When Ge replacing Zr complexed with Mg replacing Zr in baddeleyite (O2Zr) (charge -1, spin 1/2, about C1 symmetry, nucleus: Zr with 7 O at 2.09 to 2.21 Å, 3.12 Å from the atom with the most spin) is calculated with DD-PBE0 on HSE06 geometries (remark: this charge is never the stable one), the quadrupole coupling eQVzz/h of ⁹¹Zr is -22.7 MHz and the net spin on the atom (in its Voronoi cell) is -0.005 electrons.